Computed values

r2SCAN+rVV10 gives the reaction O-H* + WF6 → O-WF5* + HF (first ligand exchange) on OH-terminated amorphous Al$_2$O$_3$ (7.2 OH/nm²) (slab model with a 1.11 nm² lateral cell) (remark: not checked against measurements; one patch of a glass that a learned potential made; other bonds change too) an adsorption energy before reaction (negative if bound) of -1.42 eV, an E$_{rxn}$ (separated products vs. separated reactants) of -0.83 eV, an energy change from separated reactants to products still adsorbed on the surface of -1.46 eV and a desorption energy of the gaseous product of 0.64 eV.

HSE06-D3(BJ)//r2SCAN+rVV10 predicts that the reaction O-H* + TiCl4 → O-TiCl3* + HCl (first ligand exchange) on GaN(0001) with every top Ga atom capped, three in four by OH and one in four by H$_2$O (slab model with a 1.05 nm² lateral cell) (remark: not checked against measurements; other bonds change too; the polar slab has an unscreened field) has an adsorption energy before reaction (negative if bound) of -1.77 eV, an E$_{rxn}$ (separated products vs. separated reactants) of -1.23 eV, an energy change from separated reactants to products still adsorbed on the surface of -1.83 eV and a desorption energy of the gaseous product of 0.60 eV.

HSE06-D3(BJ)//r2SCAN+rVV10 gives the ligand transfer F* + AlCl(CH3)2 → Cl* + AlF(CH3)2, which hands Cl to a top Mg atom (originally bonded to 5 F) on MgF2(110) (1.58 nm² cell) (remark: not checked against measurements) an adsorption energy before reaction (negative if bound) of -1.99 eV.

ωB97M-V//r2SCAN+rVV10 predicts that the ligand transfer F* + Ga(CH3)3 → CH3* + GaF(CH3)2, which hands CH3 to a top Hf atom (originally bonded to 5 F and 1 O) on a-HfO$_2$ with 6.7 F/nm² (periodic surface cell, 1.19 nm² in area) (remark: not checked against measurements; one patch of a glass that a learned potential made; the surface is metastable, as it has a lower form) has an adsorption energy before reaction (negative if bound) of -0.97 eV, a reaction energy at infinite separation of both reactants and products of 0.94 eV, a reaction energy with products still adsorbed, relative to the separated reactants of -0.65 eV and a product desorption energy of 1.59 eV.

HSE06-D3(BJ)//r2SCAN+rVV10 predicts that the reaction O-InEt2* + O3 → O-InEt(OOOEt)* (oxidant's insertion; following O-H* + InEt3 → O-InEt2* + C2H6; the grafted In is bonded to one O and one OH of the surface) on alpha-cristobalite SiO$_2$ (101) surface, single silanol coverage 4.9 /nm² (slab model with a 1.63 nm² lateral cell) (remark: not checked against measurements; an electron probably moves on adsorption; the surface has already gained unpaired spins) has an adsorption energy before reaction (negative if bound) of -0.94 eV.

r2SCAN+rVV10 predicts that the etch step (*N)Si(OH)3 + H2O(g) → *NH + Si(OH)4(g) (H2O breaking the last Si-N back bond, with a neighbouring group of the surface as the proton's relay; once the site has reacted with 2 H2O) on Si$_3$N$_4$ (amorphous, surface NH$_2$: 4.3 nm⁻², surface NH: 4.3 nm⁻²) (Si site with initial Si-O bond lengths of 1.63, 1.64 and 1.64 Å and Si-N of 1.71 Å, cleavage of the 1.71 Å bond, 1.16 nm² surface cell) (remark: not checked against measurements; one patch of a glass that a learned potential made; one site of one small amorphous model; the surface is metastable, as it has a lower form) has a reactant adsorption energy (negative if bound) of -0.69 eV and a reaction energy from separated reactants to separated products at the most favorable site found of 0.51 eV.

ωB97M-V//r2SCAN+rVV10 gives the reaction AsH2C(CH3)3(g) → AsHC(CH3)3* + H* (dissociative adsorption; AsHC(CH3)3 goes to the Ga atom and H to the As atom) at two bonded surface atoms (bare Ga and bare As) on clean GaAs(111)A-2×2 (1.66 nm² cell) (remark: not checked against measurements) an adsorption energy before reaction (negative if bound) of -0.76 eV and an E$_{rxn}$ (product vs. separated reactants) of -0.62 eV.

RPBE//r2SCAN+rVV10 predicts that the reaction SiH3CH3(g) + H* → SiH2CH3* + H2(g) (exchange with a surface group; the two bonds swap partners) at a surface Ge atom on H-covered Ge(111) (slab model with a 1.25 nm² lateral cell) (remark: not checked against measurements) has an adsorption energy before reaction (negative if bound) of 0.14 eV, an E$_{rxn}$ (separated products vs. separated reactants) of 0.00 eV, an energy change from separated reactants to products still adsorbed on the surface of 0.00 eV and a desorption energy of the gaseous product of 0.00 eV.